Simulation summary

PBEsol + non-self-consistent spin-orbit coupling on rescaled r2SCAN geometries run on IrSi (Pnma), free-standing 0.83 nm thick (100) film, 9 atomic layers, both faces Si-terminated and cut 1.00 Å above the next Ir layer, 300 K, current along [001] (remark: not checked against measurements) finished: width-normalized ballistic conductance = 6.20 G₀/nm, Sharvin conductance per unit area = 0.579 ×10¹⁵ S/m², bulk-normalized ballistic conductance per area = 1.85, σ/σ_bulk in the constant relaxation time approximation with τ = τ_bulk = 1.81
DD-PBE0 on HSE06 geometries run on monoclinic zirconia, titanium-on-zirconium substitution (Ti_Zr), spin-1 center in the +2 charge state, symmetry close to C1 (remark: a lower, rearranged state exists) finished: spin population summed over all O atoms = 2.11 electrons, spin population summed over all Ti atoms = -0.06 electrons, spin population summed over all Zr atoms = -0.05 electrons
LAK + Landauer transport run on Σ89 (850)[001] symmetric tilt grain boundary in fcc Rh (remark: the same calculation in r2SCAN missed its lab check) finished: resistance-area product = 0.302 fΩ m², 1 − T̄ (T̄ = mean electron transmission probability) = 41.7 %, area-normalized Landauer conductance = 1.382 ×10¹⁵ S/m²
LAK + Landauer transport run on the C11b MoSi2(110) / about 5 Å of melt-quenched TaN / C11b MoSi2(110) junction, the lowest in energy of 3 small samples, listed from the bottom up, close-packed rows parallel (remark: the same calculation in r2SCAN missed its lab check on sharp joins of pure metals; a learned potential made the glass; sensitive to the cell, as the crystal has few channels) finished: resistance-area product = 29.7 fΩ m², 1 − T̄ (T̄ = mean electron transmission probability) = 75.7 %, area-normalized Landauer conductance = 0.02551 ×10¹⁵ S/m²